Simulation summary

Task: estimate the HSE06 hybrid DFT result for InCd3CuS5 in P1.
Answer: theoretical least direct gap 1.50 eV and theoretical band gap with spin-orbit coupling 1.49 eV

Task: estimate the Boltzmann equation in r²SCAN result for Ba4ZrN4 in P-1.
Answer: share of the lattice thermal conductivity that is tunnelling between modes at 300 K by the Boltzmann equation in r2SCAN 38.26 %, ratio of the best direction's lattice thermal conductivity to the worst's at 300 K by the Boltzmann equation in r2SCAN 1.33, lattice thermal conductivity in its worst direction at 300 K by the Boltzmann equation in r2SCAN 0.94 W/(m K), mean width of the phonons, as a share of their frequency, at 300 K by the Boltzmann equation in r2SCAN 6.83 %, mean lattice thermal conductivity at 300 K by the Boltzmann equation in r2SCAN 1.05 W/(m K) and mean lattice thermal conductivity in r2SCAN at 300 K in grains of 20 nm 0.824 W/(m K)

Task: estimate the r2SCAN meta-GGA result for In2Mg2S5 in P-3m1.
Answer: bulk modulus 31 GPa

Task: estimate the r²SCAN+rVV10 result for the AlInCu2Se4(1 0 1) surface in I-4.
Answer: surface energy 0.57 J/m2

Q: What does r2SCAN meta-GGA give for the (10-11) surface of ZrTi2 in P6/mmm?
A: The work function is 3.75 eV.

Q: What does r2SCAN meta-GGA give for Mo5CaO8 in P2_1/c?
A: The volume is 11.5 Å³/atom.

Q: What does DD-RSH-CAM with spin-orbit coupling give for AgMg2GaTe4 in I-42m?
A: The theoretical excess of the least direct gap over the band gap by DD-RSH-CAM is 0.00 eV.

Q: What does r²SCAN+rVV10 give for InCd2CuSe4 in I-42m?
A: The shear modulus is 18 GPa and the Young's modulus is 49 GPa.

Q: What does r²SCAN+U give for Hf2CrO6 in P-1?
A: The free path beyond which half of the heat is carried at 300 K by the Boltzmann equation in r2SCAN+U is 40.6 nm and the share of the heat-carrying phonons' scattering that is by four-phonon collisions at 300 K by the Boltzmann equation in r2SCAN+U is 2.4 %.

Task: estimate the r2SCAN meta-GGA result for Sn2MnO6 in Pbcn.
Answer: formation energy -1.87 eV/atom

Task: estimate the r2SCAN meta-GGA result for Zr2CN in R-3m.
Answer: width of the hyperbolic range of photon energy 0.00 eV, chroma C* 15, lightness L* 55, redness a* 15, yellowness b* -2 and least plasma energy over polarisations 6.14 eV

Q: What does r2SCAN meta-GGA give for TaLiO2 in P6_3/mmc?
A: The formation energy is -2.59 eV/atom.